{"compound": "MgZn3Se4", "space_group": "I-42m", "method": "HSE06 hybrid DFT", "volume per atom [Å³/atom]": 23.9}
{"compound": "FeCrO₃", "space_group": "R3̄, no. 148", "method": "r2SCAN meta-GGA", "modulus of elasticity in shear [GPa]": 94, "elastic modulus (E) [GPa]": 247}
{"compound": "ε-Cu3Sn", "space_group": "Pmmn", "system": "(001) surface", "method": "r2SCAN meta-GGA", "E_surf [J/m^2]": 0.89}
{"compound": "K₂HgGeSe₄", "space_group": "I4̄2m, no. 121", "method": "HSE06 hybrid DFT", "calculated Eg^dir [eV]": 2.51, "calculated band gap including spin-orbit coupling [eV]": 2.31}
{"compound": "Ca₂ZrO₄", "space_group": "Pbam, no. 55", "method": "r2SCAN meta-GGA", "incompressibility [GPa]": 134}
{"compound": "Sr₂Cu(HSeO₃)₂(SeO₃)₂", "space_group": "P1̄, no. 2", "method": "r2SCAN+rVV10", "maximum magnetic moment on an individual atom [μ_B]": 0.66, "magnetization [T]": 0.00, "FM stabilisation energy against the most favourable competing order [meV per magnetic atom]": -19}
{"compound": "MnRu3", "space_group": "P63/mmc", "system": "no spin", "method": "r2SCAN meta-GGA", "modulus of elasticity in shear [GPa]": 190, "elastic modulus (E) [GPa]": 479}
{"compound": "ErPdSn", "space_group": "P6̄2m, no. 189", "method": "r2SCAN meta-GGA", "remark": "4f moments left out", "net magnetization [μB/atom]": 0.00}
{"compound": "RbBaAg2Te4", "space_group": "I4mm", "method": "r2SCAN+rVV10", "E_form [eV atom⁻¹]": -0.87}
{"compound": "TiW₇", "space_group": "Im3̄m, no. 229", "method": "r2SCAN meta-GGA", "modulus of elasticity in shear [GPa]": 133, "elastic modulus (E) [GPa]": 347}
{"compound": "Mn₃Fe₁₃", "space_group": "Amm2, no. 38", "method": "r2SCAN meta-GGA", "incompressibility [GPa]": 133}
{"compound": "Mg₂NbN₃", "space_group": "C2/c, no. 15", "method": "r2SCAN meta-GGA", "modulus of elasticity in shear [GPa]": 76, "elastic modulus (E) [GPa]": 197}
{"compound": "Al₂TeS₂", "space_group": "I4₁md, no. 109", "method": "r2SCAN meta-GGA", "r2SCAN electronic dielectric constant": 5.06}
{"compound": "Ti₃VMo", "space_group": "R3m, no. 160", "method": "r2SCAN meta-GGA", "crystallographic density Dx [g cm⁻³]": 5.96, "formation energy with respect to competing phases [meV/atom]": 8, "cohesive energy (E_coh) [eV atom⁻¹]": 4.92, "total DOS at the Fermi energy [per eV per atom]": 1.13}
{"compound": "MnP4O11", "space_group": "P21/c", "method": "r2SCAN+U", "remark": "the magnetic order is undecided", "maximum magnetic moment on an individual atom [μ_B]": 4.29, "magnetization [T]": 0.00, "FM stabilisation energy against the most favourable competing order [meV per magnetic atom]": 0.0}
{"compound": "Cs3(CO3)F", "space_group": "R-3c", "method": "r2SCAN+rVV10, harmonic", "min ω_opt(Γ) (r2SCAN, < 0 if imaginary) [1/cm]": 26, "highest q = 0 phonon frequency from the analytic part of the r2SCAN dynamical matrix [1/cm]": 1379, "softest cell-doubling zone-boundary phonon in r2SCAN (imaginary frequencies given as negative) [1/cm]": -8, "highest phonon frequency calculated with r2SCAN [1/cm]": 1420}